DFT results

Compound; Symmetry; Theory; Heat of formation [eV/atom]; experimental value
gallium antimonide; I-4m2; PBE; 0.03; GaSb (cubic, F-43m): formation enthalpy -42 kJ/mol
Mg2CdZnO4; P3m1; MACE-MPA-0+D3(BJ) (machine-learned potential); -2.08; -